Calculated properties

crystal	space group	system	method	remark	result
alpha-cristobalite SiO2 (101) surface carrying 4.9 × 10¹⁴ single silanols/cm²	-	band of the bend of OH bonded to Al and Si (the higher in wavenumber of 2 such; one mode per cell) at the reacting site after the step O-SiMe3* + AlMe3 → O-AlMe2* + SiMe4 (earlier: SiMe3(NMe2) binds at O-H and loses NMe2 as HNMe2), simulation cell of 1.6 nm²	rev-vdW-DF2	such values missed their lab check in r2SCAN+rVV10; the product may have lower forms	harmonic vibrational wavenumber ν̃ 1162 cm^-1
N-substituted o-Hf0.5Zr0.5O2 (Pca2₁, polar) with N on 3.12% of anion sites and compensating vacancies on 1.56% of O sites	-	lattice-matched to the polar phase's (111) plane under +2% biaxial strain, own minimum-energy orientation, cation disorder from a single Hf16Zr16O61N2 SQS	r2SCAN+rVV10	-	average volume per cation 34.41 Å^3; mean biaxial stress (tension positive) 6.9 GPa
the aqueous cleavage of the Sn-O bond of Sn(OH)3-OSn(OH)3 (a cluster model of SnO2) by H3PO4	-	6 further explicit waters, etchant at 1 mol/L, a path on which the metal first binds the new group	PBE0-D3(BJ)/SMD//B3LYP-D4	this method missed its lab check; the metal has fewer neighbors than in many solids, so may react far more easily than its film; the metal may hold too few waters; ωB97M-V's barriers on metals are below measured ones; forms with a further bridge, which can be much lower, were left out	Gibbs free energy barrier at 25 °C (largest rise from the reactants or any preceding minimum) 66.0 kJ mol⁻¹; decadic logarithm of the Eyring–Polanyi rate per bond in s⁻¹ at 25 °C with etchant at 1 mol dm⁻³ 1.2
wurtzite AlN	P63mc	C on N's site next to Zr on Al's site, charge -1, spin 1/2, about Cs symmetry, nucleus: Al with 4 N at 1.86 to 1.91 Å, 3.01 Å from the atom with the most spin	HSE06	-	e²qQ/h of ²⁷Al -2.15 MHz; η 0.08; Voronoi spin population of the atom 0.018 electrons; s contribution to the site's PAW-sphere spin magnetisation 0.003 electrons; integrated d spin density inside the atomic PAW sphere 0.006 electrons
amorphous In-Zn oxide (In:Zn = 1:2)	-	O atom (bonded to 4 Zn; 3.17 Å from the defect) at interstitial H (charge +1; as a hydroxyl; nearest metals Zn at 2.5 Å, Zn at 2.6 Å, Zn at 2.6 Å, Zn at 2.7 Å and Zn at 2.9 Å)	r2SCAN	not checked against measurements; a learned potential made the glass; without the cell's charged background, about 0.2 eV higher per unit of positive charge; with the core hole its sign may differ	initial-state ΔBE(O 1s) vs. the O mean in the defect-free film 0.26 eV; initial-state oxygen 1s core-electron binding energy minus that of the same atom without the defect -0.02 eV
a-In–Ga–Zn–O with cation ratio In:Ga:Zn = 2:1:2	-	Zn atom (bonded to 4 O; 3.50 Å from the defect) at interstitial H (charge -1; as H on metal; nearest metals Zn at 1.7 Å, Zn at 1.7 Å, In at 3.2 Å, In at 3.2 Å and Zn at 3.5 Å)	r2SCAN	such values missed their lab check; a learned potential made the glass; usually not the lowest form at this charge	C_Q(⁶⁷Zn) 21.0 MHz; quadrupole asymmetry parameter η 0.81
hydroxyl-covered (0001) face of alpha-Al2O3 bearing 15.3 bridged OH groups per square nanometre	-	C atom (in a molecule with no bond to the surface; bonded to H, 2 C and Ru; one of 5 alike) of intact adsorbed (2,4-dimethylpentadienyl)(ethylcyclopentadienyl)ruthenium, 0.73 nm⁻² coverage	r2SCAN ΔSCF on r2SCAN+rVV10 geometries	its lab check passed, but had no case like this	C 1s BE (vs. E_vac of the adsorbate-free surface, one-point calibration to experiment) 289.01 eV
a-In–Ga–Zn–O with cation ratio In:Ga:Zn = 5:1:6	-	In atom (bonded to 4 O; to 5 O without the defect; 2.40 Å from the defect) at an O vacancy (charge +2; the missing O was bonded to 2 In and 1 Ga; nearest metals Ga at 1.8 Å, In at 2.4 Å, In at 2.6 Å, Zn at 3.2 Å and In at 3.5 Å)	LAK on r2SCAN geometries	such values missed their lab check, which had only other elements; a learned potential made the glass	¹¹⁵In nuclear quadrupole coupling constant (C_Q) -216 MHz
Si	-	complex of substitutional Zn and the Co interstitial, charge 0, spin 1/2, about Cs symmetry, nucleus: Si with 3 Si at 2.33 to 2.35 Å, 1 Co at 2.59 Å and 1 Zn at 2.60 Å, 2.59 Å from the atom with the most spin	HSE06	the ground state is unsure; may be spin-contaminated	Voronoi spin population of the atom -0.245 electrons; s contribution to the site's PAW-sphere spin magnetisation -0.009 electrons; p-orbital spin population in the atom's PAW sphere -0.103 electrons
glassy GeSe	-	reaction Ge-Se + CH3OH → Ge-OCH3 + H-Se of one molecule with one Ge-Se bond, at one 2.58 Å bond picked as typical, with the attacked Ge bonded to 2 Se and 1 Ge, and the leaving Se to 3 Ge at angles of 92° and 93° to the bond	PBE0-D3(BJ) on r2SCAN+rVV10 geometries	barely checked against measurements; a learned potential made the glass; other bonds change too; probably about 0.2 eV too low, to judge by coupled cluster on molecules	energy barrier relative to the most stable pre-reaction complex at the bond 2.03 eV
surface reaction Ni(CH2CHCH2)* + H* → Ni* + CH3CHCH2* on the Al-terminated Ni2Al3(10-11) surface	-	-	RPBE//rev-vdW-DF2	the surface itself rearranges; the saddle is only one stage's, and another may be higher; DFT didn't follow the whole path	activation energy relative to the separately adsorbed reactants 1.41 eV
reaction cyclo[CH2CH2CH2CH2CH2CH2CH2CH]* → cyclo[CH2CH2CH2CH2CH2CH2CHCH]* + H* on Al/Cu-terminated θ-CuAl2(101)	-	-	harmonic transition-state theory on rev-vdW-DF2	this method missed its lab check on barriers	base-10 logarithm of the forward reaction rate constant in s⁻¹ at 200 °C 2.6; base-10 logarithm of the forward reaction rate constant in s⁻¹ at 300 °C 4.5; base-10 logarithm of the forward reaction rate constant in s⁻¹ at 400 °C 5.8; log10 of the backward rate constant in site⁻¹ s⁻¹ at 300 °C and unit coverages 7.1